Calculated properties

compound  symmetry  method  result
CsNa2C2O6  #12  r²SCAN  volume 15.2 Å3/atom
Ca3Pt4Ga4 intermetallic  #217  r²SCAN  imaginary part of the dielectric constant due to interband transitions at 3 eV 8.3; imaginary part of the dielectric constant due to interband transitions at 5 eV 6.0